DFT results

NaInGeO₄ (space group I4̄) was studied in r2SCAN, where its mean atomic volume equals 16.1 Å^3/atom.

W₂IrPt (space group Pmmm) was studied in TM, where its mean atomic volume equals 15.0 Å^3/atom.

ordered Sn₀.₅Ge₀.₂₅Si₀.₂₅ (space group C2) was studied in LDA, where its mean atomic volume equals 26.2 Å^3/atom.

Ta₃W₂V (space group P4/mmm) was studied in LDA, where its mean atomic volume equals 15.8 Å^3/atom.